Calculated properties

| Crystal | Symmetry | System | Theory | Result |
|---|---|---|---|---|
| SnSiGe2 | R3m | +1% biaxial strain in the (10-10) plane | PW91 | density of states within about 0.2 eV of the Fermi level 0.041 states/eV per atom |
| GeTi | No. 221 | - | BLYP | density of states within about 0.2 eV of the Fermi level 1.800 states/eV per atom; mean Fermi velocity 2.409 10⁵ m/s |
| V₂Hf₃N₅ | No. 71 | same cell size and shape as Hf₃Zr₂N₅ | PBE | density of states within about 0.2 eV of the Fermi level 0.502 states/eV per atom |
| AlRu₂Ti | No. 123 | +2% [001] uniaxial strain | PBE+SOC | density of states within about 0.2 eV of the Fermi level 0.606 states/eV per atom; mean Fermi velocity 3.851 10⁵ m/s |